First-principles data

We ran DFT (PBE) on the (010) surface of M'-YTaO4 (P2/c) (16.6 Å film) and found that its surface energy γ is 0.59 J/m^2. When trigonal Ge3SSeTe (11-20) (P3m1) (t_film = 9.9 Å) is calculated with DFT (r2SCAN) (remark: doubtful: it includes the strain energy of another functional's geometry), the surface energy γ is 0.18 J/m^2. When the (110) surface of CsKTe3 (Cmc21) (13.9 Å film) is calculated with DFT (PBE), the surface energy γ is 0.13 J/m^2. We ran optB88-vdW on the (001) surface of zabuyelite (Li2CO3) (C2/c) (8.4 Å film) (remark: doubtful: it includes the strain energy of another functional's geometry) and found that its surface energy γ is 0.42 J/m^2. When cubic Fe-Al compound FeAl (110) (Pm-3m) (t_film = 8.0 Å) is calculated with PW91 (remark: doubtful: it includes the strain energy of another functional's geometry), the surface energy γ is 1.97 J/m^2. When wurtzite InP (11-20) (P63mc) (t_film = 4.2 Å) is calculated with vdW-DF-cx (remark: doubtful: it includes the strain energy of another functional's geometry), the surface energy γ is 0.64 J/m^2. Experimentally, InP (F-43m) has a surface energy of 0.86 J/m² (single crystal, (110) face, indentation bend fracture). We ran DFT (PBEsol) on L12 Co3Ti (111) (t_film = 8.2 Å) and found that its surface energy γ is 2.62 J/m^2. We ran DFT (PBEsol) on hexagonal Gd2O3 (0001) (P-3m1) (t_film = 11.7 Å) and found that its surface energy γ is 0.86 J/m^2. When orthorhombic Hf-Ti compound HfTi3 (110) (Pmmm) (t_film = 7.3 Å) is calculated with PET-MAD-S 1.6 (machine-learned potential), the surface energy γ is 2.01 J/m^2. When the (110) surface plane of tetragonal YInN2 (yttrium indium nitride) (P4/mmm) (t_film = 7.2 Å) is calculated with DFT (LDA) (remark: doubtful: it includes the strain energy of another functional's geometry), the surface energy γ is 1.11 J/m^2. When the (001) surface of HfPdSi (Pnma) (15.0 Å film) is calculated with DFT (r2SCAN), the surface energy γ is 2.54 J/m^2. When PbSb2O6-type O6Sb2Sr (10-11) (t_film = 10.5 Å) is calculated with MACE-MPA-0 (machine-learned potential), the surface energy γ is 0.89 J/m^2. We ran DFT (PBE) on wurtzite AsGa (11-20) (P63mc) (t_film = 4.1 Å) and found that its surface energy γ is 0.41 J/m^2. Experiment gives AsGa (zinc-blende, F-43m) a surface energy of 0.86 J/m² ((110) face). When the (110) surface of Y2Sc3N5 (I4/mmm) (9.3 Å film) is calculated with DFT (PBEsol), the surface energy γ is 1.05 J/m^2. We ran DFT (PBE) on orthorhombic AlB2N3 (100) (Imm2) (t_film = 4.1 Å) and found that its surface energy γ is 2.01 J/m^2. When the (100) surface plane of orthorhombic MgZnTe2 (magnesium zinc telluride) (Pmn21) (t_film = 4.5 Å) is calculated with PW91, the surface energy γ is 0.26 J/m^2. When wurtzite MgTe (10-10) (t_film = 16.0 Å) is calculated with PET-OMAD-S (machine-learned potential), the surface energy γ is 0.31 J/m^2. When C40 Si2Ta (0001) (P6422) (t_film = 10.9 Å) is calculated with PET-OMAD-S (machine-learned potential), the surface energy γ is 2.26 J/m^2. We ran r²SCAN+D3(BJ) on orthorhombic Zn-Bi compound ZnBi (010) (Pbca) (t_film = 7.9 Å) (remark: doubtful: it includes the strain energy of another functional's geometry) and found that its surface energy γ is 0.33 J/m^2. We ran DFT (r2SCAN) on the (100) surface of In5As3Sb2 (I-4m2) (4.4 Å film) and found that its surface energy γ is 0.42 J/m^2. When the (110) surface plane of tetragonal Ca3CdO4 (calcium cadmium oxide) (P4/mmm) (t_film = 4.8 Å) is calculated with DFT (PBE) (remark: doubtful: it includes the strain energy of another functional's geometry), the surface energy γ is 0.68 J/m^2. We ran revPBE+D3(BJ) on the (10-10) surface plane of GaN (gallium nitride) (t_film = 5.6 Å) (remark: doubtful: it includes the strain energy of another functional's geometry) and found that its surface energy γ is 2.12 J/m^2. When cubic Pt-Cd-Pb compound PtCdPb (110) (F-43m) (t_film = 6.9 Å) is calculated with DFT (PBEsol), the surface energy γ is 0.81 J/m^2. We ran optB86b-vdW on alpha-GeTe (11-20) (R3m) (t_film = 22.9 Å) (remark: doubtful: it includes the strain energy of another functional's geometry) and found that its surface energy γ is 0.46 J/m^2.